DFT results

Q: What does r²SCAN+D3(BJ)-ATM give for the (001) surface plane of Sr2Pd2In3 [C2/m] (20.9 Å film)?
A: The E_surf is 1.02 J m-2.

Task: estimate the DFT-LDA result for a neutral Au-on-Ni antisite (next to 2 Au, 4 Ni and 6 Zn) in Ni6AuZn5 [P2/m] (24-atom cell, from the pure elements) (remark: doubtful: it includes the strain energy of another functional's geometry).
Answer: energy of formation 0.21 eV

Q: What does r²SCAN give for neutral C at an interstitial site in Mo7Ag [P4/mmm] (32-atom cell)?
A: The maximum host-atom displacement is 0.464 Å.

Task: estimate the AM05 result for TiRhPdCu [Pmmm].
Answer: electronic density of states near the Fermi level (within about 0.4 eV) 0.402 states/eV per atom

Task: estimate the GGA-PBEsol result for a Cu-on-Mg substitution in BaMg2FeH8 [P-3m1] (1 in 6).
Answer: M_tot per cell 1 Bohr magnetons and highest spin moment of any atom 0.193 Bohr magnetons

Q: What does GGA-PBEsol give for a Si-on-Al substitution (site 2 of 3) in La2PtCu3Al4 [P-4m2] (1 in 16)?
A: The electronic density of states near the Fermi level (within about 0.4 eV) is 0.627 states/eV per atom.

Q: What does r²SCAN give for ordered MgAl1.5Ga0.5GeN4 [Cm]?
A: The optical transition energy (median) is 8.287 eV and the mixing energy relative to MgGa2GeN4 and MgAl2GeN4 in the Amm2 structure is 1.141 meV/atom.

Q: What does PET-OMat-S (machine-learned potential) give for the (11-20) surface of YCuSi [P-6m2] (16.3 Å film)?
A: The E_surf is 1.51 J m-2.

Q: What does DFT-LDA give for the (110) surface plane of NaCl-type scandium monoselenide (21.0 Å film)?
A: The electronic density of states near the Fermi level (within about 0.2 eV) is 0.665 states/eV per atom.

Task: estimate the HSE result for a vanadium-on-Hf substitution in Ba3Hf2O7 [I4/mmm] (1 in 4) (remark: doubtful).
Answer: calculated largest spacing between adjacent energy levels near the Fermi level 2.929 eV and M_tot per cell 1 Bohr magnetons

Q: What does mBEEF give for a neutral Ba vacancy in Ba2PdSe [R-3m] (28-atom cell) (remark: doubtful)?
A: The M_tot per cell is 2.001 Bohr magnetons.

Q: What does HSE give for a Se-on-N substitution (site 4 of 4) in ordered Hf0.125Zr0.875N [C2/m] (1 in 24)?
A: The substitutional energy is 4.03 eV.

Task: estimate the GGA-PBEsol result for the (001) surface of PtN2 [Pa-3] (4.8 Å film) (remark: doubtful: the cell's symmetry or starting geometry may have kept it from a lower structure).
Answer: E_vac − E_CBM 5.05 eV

Task: estimate the PET-OMat-S (machine-learned potential) result for an In-on-Si substitution (4-fold site) in Co3Si7 [Im-3m] (1 in 28).
Answer: substitutional energy 0.75 eV

Task: estimate the SCAN+rVV10 result for the (110) surface plane of VCrRuGa [F-43m] (4.2 Å film) (remark: doubtful).
Answer: total magnetic moment per atom 0.54 μB/atom

Task: estimate the SCAN+rVV10 result for an Al-on-Ge substitution in Zr2TiGeO8 [I-4] (1 in 4).
Answer: M_tot per cell 0.999 Bohr magnetons and highest spin moment of any atom 0.090 Bohr magnetons

Task: estimate the r²SCAN result for the (100) surface plane of potassium orthovanadate (K3VO4) [I-42m] (5.6 Å film).
Answer: E_vac − E_VBM 3.91 eV

Task: estimate the r²SCAN+rVV10 result for Cs2RbCr3Se6 [Cm].
Answer: E_f -1.09 eV/atom

Q: What does r²SCAN+SOC give for ZrAu [P4/mmm]?
A: The electronic density of states near the Fermi level (within about 0.4 eV) is 0.953 states/eV per atom.

Task: estimate the TASK result for Mg2GeSe4 [I-42m] (remark: doubtful).
Answer: mh* (harmonic average over directions) 1.531 m₀

Task: estimate the PBEsol+DMFT result for the (101) surface plane of Fe3B2 [P4/mbm] (3.8 Å film).
Answer: maximum PM-phase persistent d-shell moment 1.913 Bohr magnetons, maximum short-time (τ = 0) d-shell moment 2.409 Bohr magnetons and mass enhancement factor 3.482

Task: estimate the GGA-PBEsol result for the (11-20) surface plane of rocksaline MgMoN2 (7.2 Å film).
Answer: work function φ 3.68 eV

Q: What does MACE-MPA-0 (machine-learned potential) give for a neutral P-on-Zn antisite in Zn2PBr [P-4m2] (32-atom cell, from the pure elements)?
A: The energy of formation is 1.37 eV.

Task: estimate the vdW-DF3-opt1 result for the (110) surface of MgRh2In [Fm-3m] (6.6 Å film) (remark: doubtful).
Answer: electronic density of states near the Fermi level (within about 0.2 eV) 0.686 states/eV per atom

Q: What does r²SCAN give for Ti substituting for Al in delafossite CuAlO2 [R-3m] (1 in 16) (remark: doubtful: the run may have ended in a false, metastable or unconverged electronic or spin state)?
A: The ⟨dNN⟩ (dopant site, 6-fold coordination) is 2.021 Å.

Q: What does vdW-DF2 give for PbSnS2 [P21/c]?
A: The calculated largest spacing between adjacent energy levels near the Fermi level is 1.202 eV and the calculated gap between the highest occupied and lowest unoccupied levels is 1.202 eV.
Experimentally, PbSnS2 (Pnma) has an optical gap of 1.05 eV.

Q: What does GGA-PBEsol give for Sb substituting for P (site 3 of 3) in Ga8P7As [Fmm2] (1 in 14)?
A: The calculated largest spacing between adjacent energy levels near the Fermi level is 1.001 eV and the calculated gap between the highest occupied and lowest unoccupied levels is 1.001 eV.

Q: What does r²SCAN give for MgCuSb [P63mc]?
A: The E_f is -0.27 eV/atom.

Task: estimate the r²SCAN result for VTaGe [P-62m].
Answer: electronic density of states near the Fermi level (within about 0.4 eV) 0.359 states/eV per atom, spin polarization near the Fermi level -16.89 % and highest spin moment of any atom 1.393 Bohr magnetons

Task: estimate the r²SCAN result for the (100) surface plane of Zr2TiGa2 [P4/mbm] (10.5 Å film).
Answer: mean NN distance 2.677 Å, slab thickness between the outermost nuclei 9.155 Å and minimum distance between any two atoms 2.518 Å

Task: estimate the r²SCAN+rVV10 result for the (100) surface plane of Sr2Ag2Ga [C2/c] (10.0 Å film).
Answer: electronic density of states near the Fermi level (within about 0.2 eV) 0.587 states/eV per atom

Q: What does HSE give for a neutral In-on-Te antisite in In7Te [Fm-3m] (32-atom cell)?
A: The electronic density of states near the Fermi level (within about 0.4 eV) is 0.390 states/eV per atom.